First-principles data

crystal; symmetry; functional; result
Mg-Pd-Pt compound Mg₃PdPt; Cmcm; r2SCAN meta-GGA; "plasma frequency 6.20 eV; rms Fermi velocity 9.04 ×10⁵ m/s; resistivity times mean free path 12.0 ×10⁻¹⁶ Ω m²; lowest plasma frequency 5.27 eV; highest plasma frequency 6.66 eV; resistivity times mean free path along best axis 9.95 ×10⁻¹⁶ Ω m²"
YAuAl3; Pnma; r2SCAN meta-GGA; "permittivity at 633 nm (ε1) 3.4; permittivity at 633 nm (ε2) 29"